First-principles data

| Compound | Symmetry | Case | Method | Remark | Principal ²⁷Al hyperfine coupling of smallest magnitude [MHz] | ²⁷Al principal hyperfine constant A<sub>ii</sub> (middle in magnitude) [MHz] | Principal ²⁷Al hyperfine coupling of largest magnitude [MHz] |
|---|---|---|---|---|---|---|---|
| θ-Al2O3 | C2/m | N on O's site next to N on O's site, charge +1, spin 1/2, on the O site with 3 Al at a mean 1.79 Å and the O site with 3 Al at a mean 1.79 Å, about C2h symmetry, nucleus: Al with 5 O at 1.85 to 2.00 Å and 1 N at 2.04 Å, 2.04 Å from the atom with the most spin, mean of 2 alike | HSE06 | this charge is never the stable one; the isotropic part lacks core polarization | -10.6 | -12.0 | -12.2 |